Simulation summary

unsupported 8-cation-layer ZrO2 (101) slab cleaved from the centrosymmetric orthorhombic Pbcn phase, indexed on a 5.0 × 5.6 × 5.2 Å cell, with 2 H2O taken up on each face per 41 Å² cell / r2SCAN+rVV10 (remark: this method missed its lab check; the Pbcn crystal isn't quite a minimum; it may have no barrier to the lower form; only metastable) / E_surf (mean of both faces, relative to the crystal and free H2O at 0 K) 0.28 J m⁻²
T-phase (P42/nmc) Hf0.5Zr0.5O2 (110) film with 6 layers of metal ions and vacuum on both sides, indexed on a 3.6 × 3.6 × 5.2 Å cell, Hf and Zr in alternate planes, with 1 × (O added as a peroxide) on each face per 26 Å² cell / r2SCAN+rVV10 (remark: not checked against measurements; it may have no barrier to the lower form; only metastable) / E_surf (mean of both faces, relative to the crystal and free O2 at 0 K) 2.04 J m⁻² / E − E_ref (ref.: bulk monoclinic P21/c with isolated O2 at 0 K) 650.9 meV per cation / reaction energy per O added to the bare film as a peroxide from O2 (negative if favourable) -0.253 eV / E_rel with respect to the lowest minimum located for this film 99 meV per cation / absolute difference in E_vac between the top and bottom surfaces 0.08 eV / shift in bulk-based ionization potential from the bare-slab value (averaged over both surfaces) -0.21 eV
ScSi in Cmcm, (021) surface, outer planes as cut: Sc/Sc/Si/Si at depths of 0.0/0.2/1.3/1.8 Å, axes: 4.0 × 9.9 × 3.7 Å / r2SCAN+rVV10//rev-vdW-DF2 (remark: not checked against measurements) / E_surf (at mid-range chemical potentials) 2.06 J m⁻²
a free-standing (110) film of 4 cation layers cut from rutile (P42/mnm) TiO2, at +2% biaxial strain, bare / one-shot HSE06 on r2SCAN+rVV10 orbitals and geometries (remark: not checked against measurements) / E_surf (mean of both faces, relative to the equally strained crystal) 0.47 J m⁻²
freestanding HfO2 membrane with (011) faces and 10 cation layers, derived from the monoclinic P21/c polymorph, bare / one-shot HSE06 on r2SCAN+rVV10 orbitals and geometries (remark: not checked against measurements) / E_surf (mean of both faces) 1.61 J m⁻² / E_rel (reference: bulk monoclinic P21/c) 375.7 meV per cation
unsupported w-AlN(10-10) film (P6_3mc, 6 cation layers), 2×1 cell, with 3 HF taken up on each face per 31 Å² cell / LDA on r2SCAN+rVV10 geometries (remark: not checked against measurements) / E_surf (mean of both faces, relative to the crystal and free HF at 0 K) -1.70 J m⁻² / energy above the bulk hexagonal wurtzite phase (P63mc) plus free HF at 0 K -273.0 meV per cation / energy of adsorption on the initially bare film, per HF (negative when energetically favoured) -2.672 eV